DFT results

1. Pt$_{3}$Hg$_{2}$ [P$\bar{3}$m1]: DFT-HSE06 computed band-gap energy 0.00 eV
2. Be3Zn2O5 [R3m]: DFT-HSE06 computed band-gap energy 3.24 eV; vs observed: Be0.6Zn0.4O (alloy, wurtzite, P63mc): band gap = 5.01 eV
3. ordered ScIn$_{0.5}$Al$_{0.5}$ [P4/mmm]: DFT-HSE06 computed band-gap energy 0.00 eV
4. zinc-blende CdSe [F-43m]: DD-r2SCANH computed band-gap energy 1.54 eV; vs observed: band gap = 1.7 eV (sphalerite, 300 K, direct)